Computed values

According to r²SCAN+SOC, Mg5Rh6Bi (space group Cmmm, orthorhombic) has a density of states within about 0.4 eV of the Fermi energy of 0.359 states/eV per atom.
At the PBEsol level, a neutral Ti-on-Al antisite in Ti2MoAlC2 (space group P63mc) (48-atom cell, from the pure elements) shows a formation energy E_f of 0.99 eV.
According to HSE06, Ga2Al3PAs4 (100) (space group Imm2, orthorhombic) (8.0 Å thin film) has a ⟨dNN⟩ of 2.409 Å, a separation of the film's two opposite outermost atomic planes of 6.606 Å and a smallest interatomic separation of 2.335 Å.
According to r2SCAN, AgCu3 (100) (space group P4/nmm, tetragonal) (8.2 Å thin film) has a ⟨dNN⟩ of 2.498 Å, a separation of the film's two opposite outermost atomic planes of 6.873 Å and a smallest interatomic separation of 2.409 Å.